Calculated properties

a rearranged form of bare β-Ga2O3(010), after adsorbing 15.3 HF per nm², 1.37 nm² cell / r²SCAN+rVV10 (remark: a rebuilt layer, which a real surface needn't reach) / mean Bader charge per added hydrogen atom bonded to 1 O 0.66 e / d(H-O), mean for added H bonded to 1 O 0.990 Å